DFT results

Within PBEsol, ordered BiSeI0.5Cl0.5 [Pmn21] (remark: doubtful: the cell and its end members may not have kept one structure) is found to have an energy of mixing from BiSeI and BiSeCl in the Pnma structure of 10.33 meV/atom.